Crystal	Space group	Case	Method	Result
CaPtZn	Pnma	-	r2SCAN meta-GGA	plasma frequency 4.72 eV; rms Fermi velocity 7.27 ×10⁵ m/s; resistivity times mean free path 16.6 ×10⁻¹⁶ Ω m²; lowest plasma frequency 4.29 eV; highest plasma frequency 5.28 eV; resistivity times mean free path along best axis 13.2 ×10⁻¹⁶ Ω m²
cobalt metastannate (CoSnO3)	R-3	-	r2SCAN+U	electron mass (in the ab plane) 0.28 m_e; electron mass (along c) 0.31 m_e
Pd15PtSn4	P4/mmm	-	r2SCAN meta-GGA	reflectance (450 nm) 61 %; reflectance (550 nm) 66 %; reflectance (633 nm) 63 %; reflectance (650 nm) 64 %
Ra2(NO3)(OH)3	P-62m	-	r2SCAN meta-GGA	electron effective mass 7.60 m_e
CrCl2F4	C2/m	-	r2SCAN+rVV10	mean Bader charge (Cr) 2.18 e; mean Bader charge (Cl) 0.20 e; mean Bader charge (F) -0.64 e
Ba2ScZrSe6	Fm-3m	-	r2SCAN+rVV10	interband ε2 (0.5 eV) 4.7; interband ε2 (0.75 eV) 1.1; interband ε2 (1 eV) 0.35; interband ε2 (1.25 eV) 0.34; interband ε2 (1.5 eV) 1.7; interband ε2 (2 eV) 5.2
Ca2InSi2	Cmmm	-	r2SCAN meta-GGA	elastic constant (C11) 123 GPa; elastic constant (C12) 22.5 GPa; elastic constant (C13) 33.7 GPa; elastic constant (C22) 72.4 GPa; elastic constant (C23) 29.9 GPa; elastic constant (C33) 80.1 GPa
LiBiSnCl6	P-31c	-	r2SCAN+rVV10	nearest neighbours (Li–Cl) 2.57 Å; nearest neighbours (Bi–Cl) 2.71 Å; nearest neighbours (Sn–Cl) 2.84 Å
CsTlSnBr6	P312	-	r2SCAN+rVV10	formation energy -1.05 eV/atom
Cs3PmSb2O6	P-3m1	121Sb Mössbauer effect	r2SCAN meta-GGA	isomer shift against InSb (Sb) 0.54 mm/s; quadrupole coupling (Sb) 12.78 mm/s; field gradient Vzz (Sb) -29.1 ×10²¹ V/m²; field gradient's asymmetry (Sb) 0.00
KNiH9C2O10	P-1	-	r2SCAN+U	quadrupole coupling size (Ni) 3.68 MHz; highest NQR line (Ni) 2.01 MHz; field gradient Vzz (C) 2.86 ×10²¹ V/m²; field gradient's asymmetry (C) 0.37
CaCrIn5	P4/mmm	-	r2SCAN meta-GGA	states at the Fermi level per eV per atom of its element (Ca 3d) 0.31; states at the Fermi level per eV per atom of its element (Cr 3d) 0.43; states at the Fermi level per eV per atom of its element (In 5s) 0.069; states at the Fermi level per eV per atom of its element (In 5p) 0.27
Li2Pb3ZrSe6	C2/m	-	r2SCAN+rVV10	nearest neighbours (Zr–Se) 2.70 Å; nearest neighbours (Li–Se) 2.80 Å; nearest neighbours (Pb–Se) 2.97 Å
Sr5Pt2Ag	I4/mcm	-	r2SCAN meta-GGA	elastic constant (C11) 54.4 GPa; elastic constant (C12) 22.5 GPa; elastic constant (C13) 21.9 GPa; elastic constant (C33) 44.0 GPa; elastic constant (C44) 9.9 GPa; elastic constant (C66) 17.6 GPa
Rb4PbU3S12	Im-3m	-	r2SCAN with spin–orbit coupling	valence split off energy 0.046 eV; valence spin splitting 0.00 meV; valence spin splitting coefficient α 0.00 eV Å; conduction spin splitting 0.00 meV; conduction spin splitting coefficient α 0.00 eV Å
BaHgSn	P63/mmc	-	r2SCAN meta-GGA	states at the Fermi level per eV per atom of its element (Ba 5d) 0.15; states at the Fermi level per eV per atom of its element (Hg 5d) 0.003; states at the Fermi level per eV per atom of its element (Sn 5s) 0.003; states at the Fermi level per eV per atom of its element (Sn 5p) 0.047
Au2PdIn	F-43m	-	r2SCAN meta-GGA	permittivity at 633 nm (ε1) -7.3; permittivity at 633 nm (ε2) 2.7
Li2YBiS4	P2/m	-	r2SCAN meta-GGA	mean Bader basin volume (Li) 4.0 Å³; mean Bader basin volume (Y) 14.3 Å³; mean Bader basin volume (Bi) 20.9 Å³; mean Bader basin volume (S) 31.3 Å³
ScZr2Ru	Imm2	-	r2SCAN meta-GGA	states at the Fermi level 0.64 per eV per atom
(H3O)I·2H2O	Cc	-	r2SCAN+rVV10	electron effective mass 0.35 m_e
ZrTa2	Fd-3m	-	r2SCAN meta-GGA	computed band gap 0.00 eV
fcc scandium	-	-	r2SCAN meta-GGA	wavelength (dip in reflectance) 410 nm; reflectance (dip in reflectance) 38 %
NiRh4Ge2	R-3m	-	r2SCAN meta-GGA	volume 14.1 Å³/atom
VW2Cr	Fm-3m	-	r2SCAN meta-GGA	states at the Fermi level per eV per atom of its element (V 3d) 0.49; states at the Fermi level per eV per atom of its element (W 5d) 0.26; states at the Fermi level per eV per atom of its element (Cr 3d) 0.58
BaMg2Ag	R3m	-	r2SCAN meta-GGA	interband ε2 (3 eV) 7.1; interband ε2 (5 eV) 2.4
ordered Hg0.125Cd0.875Te	F-43m	-	HSE06 hybrid DFT	computed band gap with spin-orbit coupling 0.98 eV
C12H19BO3	P-1	-	r2SCAN with spin–orbit coupling	valence spin splitting 0.00 meV; valence spin splitting coefficient α 0.00 eV Å; conduction spin splitting 0.00 meV; conduction spin splitting coefficient α 0.00 eV Å
Ti4HgGaN2	P-6m2	-	r2SCAN meta-GGA	resistivity times mean free path along worst axis 49.0 ×10⁻¹⁶ Ω m²
Pt2AsO6	P42/mnm	-	HSE06 hybrid DFT	computed band gap with spin-orbit coupling 0.00 eV
Tl4Pu3ZrS8	R-3m	-	r2SCAN+rVV10	field gradient Vzz (Zr) -0.71 ×10²¹ V/m²; field gradient's asymmetry (Zr) 0.00; quadrupole coupling size (Zr) 3.03 MHz; highest NQR line (Zr) 0.910 MHz
EuGaGe	P63/mmc	-	r2SCAN meta-GGA	absorption of a small sphere in water (400 to 700 nm) 14 μm²/μm³; absorption of a small sphere in water (700 to 1350 nm) 5.2 μm²/μm³
Sr6Os2ON6	R-3	-	r2SCAN meta-GGA	electrons outside the atoms per formula unit 0.21